Calculated properties

Q: What does ωB97M-V//ωB97X-D3(BJ) give for the gas-phase dissociative ionization e⁻ + In(MeCp) → In⁺ + MeCp + 2 e⁻ (remark: not checked against measurements)?
A: The thermochemical threshold at 0 K is 8.80 eV.

Task: estimate the PBE0-D3(BJ)//ωB97X-D3(BJ) result for the gas-phase dissociative electron attachment e⁻ + Bi(vinyl) → Bi + C2H3⁻ (remark: not checked against measurements).
Answer: thermochemical threshold at 0 K 1.65 eV

Task: estimate the B2GP-PLYP-D3(BJ)//ωB97X-D3(BJ) result for the gas-phase dissociative electron attachment e⁻ + Mg(iPr-amd) → Mg + iPr-amd⁻ (iPr-amd: N,N'-diisopropylacetamidinato) (remark: not checked against measurements).
Answer: thermochemical threshold at 0 K 0.69 eV

Q: What does ωB97M-V//ωB97X-D3(BJ) give for the gas-phase EI fragmentation pathway NiBr(NH2) + e⁻ → Ni(NH2) + Br⁺ + 2e⁻ (remark: not checked against measurements)?
A: The thermochemical threshold at 0 K is 15.26 eV.

Task: estimate the CCSD(T)//ωB97X-D3(BJ) result for the dissociative (e,2e) ionization of gas-phase Sb(SiH3) to SiH3⁺ and neutral Sb (remark: not checked against measurements).
Answer: thermochemical threshold at 0 K 10.16 eV

Task: estimate the ωB97M-V//ωB97X-D3(BJ) result for the gas-phase dissociative electron attachment e⁻ + Hacac → CH3C(OH)CHCO⁻ (rearranged) + CH3 (parent molecule: acetylacetone (enol)) (remark: not checked against measurements).
Answer: thermochemical threshold at 0 K 1.02 eV

Task: estimate the r2SCAN-D4//ωB97X-D3(BJ) result for the gas-phase dissociative ionization e⁻ + TiCl2(OH)2 → TiCl2(OH)⁺ + OH + 2 e⁻ (remark: not checked against measurements).
Answer: thermochemical threshold at 0 K 12.80 eV

Task: estimate the B2GP-PLYP-D3(BJ)//ωB97X-D3(BJ) result for the gas-phase electron-impact dissociative ionization GeH2(CF3) + e⁻ → GeH2⁺ (weakly bound complex) + CF3 + 2e⁻ (remark: not checked against measurements).
Answer: thermochemical threshold at 0 K 10.83 eV

Q: What does CCSD(T)//ωB97X-D3(BJ) give for the gas-phase ion-pair formation e⁻ + SiMe2(OMe)2 → SiMe2(OMe)⁺ + OCH3⁻ + e⁻ (remark: not checked against measurements)?
A: The thermochemical threshold at 0 K is 9.73 eV.

Q: What does PBE0-D3(BJ)//ωB97X-D3(BJ) give for the gas-phase dissociative electron attachment e⁻ + TaMe5 → TaMe4 + CH3⁻ (remark: not checked against measurements; a structure keeps a stray imaginary mode)?
A: The thermochemical threshold at 0 K is 2.39 eV.

Task: estimate the ωB97M-V//ωB97X-D3(BJ) result for the gas-phase ion-pair formation e⁻ + i-C3F7I → i-C3F7⁺ + I⁻ + e⁻ (parent molecule: heptafluoro-2-iodopropane) (remark: not checked against measurements).
Answer: thermochemical threshold at 0 K 9.08 eV

Q: What does PBE0-D3(BJ)//ωB97X-D3(BJ) give for the gas-phase dissociative ionization e⁻ + CrO3 → CrO2 + O⁺ + 2 e⁻ (remark: not checked against measurements; the double hybrid and the other functionals disagree)?
A: The thermochemical threshold at 0 K is 17.79 eV.

Q: What does PBE0-D3(BJ)//ωB97X-D3(BJ) give for the gas-phase dissociative ionization e⁻ + SiCpMe3 → SiCpMe2 + CH3⁺ + 2 e⁻ (remark: not checked against measurements)?
A: The thermochemical threshold at 0 K is 13.76 eV.

Q: What does r2SCAN-D4//ωB97X-D3(BJ) give for the gas-phase dissociative ionization e⁻ + Ti(OMe)4 → Ti(OMe)3 + OCH3⁺ (rearranged) + 2 e⁻ (remark: not checked against measurements)?
A: The thermochemical threshold at 0 K is 11.49 eV.

Q: What does PBE0-D3(BJ)//ωB97X-D3(BJ) give for the gas-phase dissociative electron attachment e⁻ + InCl(NMe2) → In(NMe2) + Cl⁻ (remark: not checked against measurements)?
A: The thermochemical threshold at 0 K is -0.99 eV.

Q: What does PBE0-D3(BJ)//ωB97X-D3(BJ) give for NH2⁻ formation from TaO(NH2) by gas-phase DEA with loss of neutral TaO (remark: not checked against measurements)?
A: The thermochemical threshold at 0 K is 3.59 eV.

Q: What does PBE0-D3(BJ)//ωB97X-D3(BJ) give for the gas-phase dissociative ionization e⁻ + TiCpF2 → TiCpF⁺ + F + 2 e⁻ (remark: not checked against measurements)?
A: The thermochemical threshold at 0 K is 12.42 eV.

Q: What does PBE0-D3(BJ)//ωB97X-D3(BJ) give for the electron-induced cleavage of a free WCl5(NH2) molecule into neutral WCl5, the NH2⁺ fragment ion and 2 outgoing electrons (remark: not checked against measurements)?
A: The thermochemical threshold at 0 K is 13.35 eV.

Task: estimate the ωB97M-V//ωB97X-D3(BJ) result for the Cl-loss channel forming Rh(PF3)2⁻ in DEA to gaseous RhCl(PF3)2 (remark: not checked against measurements).
Answer: thermochemical threshold at 0 K 1.22 eV

Q: What does ωB97M-V//ωB97X-D3(BJ) give for the gas-phase dissociative ionization e⁻ + AlMeBr → AlBr + CH3⁺ + 2 e⁻ (remark: not checked against measurements)?
A: The thermochemical threshold at 0 K is 11.08 eV.

Q: What does r2SCAN-D4//ωB97X-D3(BJ) give for the gas-phase dissociative ionization e⁻ + CrOCl4 → CrCl4⁺ + O + 2 e⁻ (remark: not checked against measurements)?
A: The thermochemical threshold at 0 K is 12.35 eV.

Task: estimate the CCSD(T)//ωB97X-D3(BJ) result for the gas-phase dissociative ionization e⁻ + AsOI2 → AsOI⁺ + I + 2 e⁻ (remark: not checked against measurements).
Answer: thermochemical threshold at 0 K 9.78 eV

Q: What does CCSD(T)//ωB97X-D3(BJ) give for the fragmentation of an isolated HfCl3(OH) molecule into HfCl3⁻ and OH upon electron attachment (remark: not checked against measurements)?
A: The thermochemical threshold at 0 K is 4.36 eV.

Q: What does PBE0-D3(BJ)//ωB97X-D3(BJ) give for dissociative electron attachment to gas-phase CrO2Br yielding O⁻ and CrOBr (remark: not checked against measurements; the double hybrid and the other functionals disagree)?
A: The thermochemical threshold at 0 K is 2.85 eV.